Simulation summary

1. Hf₃Ti₄N₇ in R3m, no. 160, O_N (site 1 of 7), 14.3% O substitution: HSE06 density of states within about 0.4 eV of the Fermi level 0.334 states/eV per atom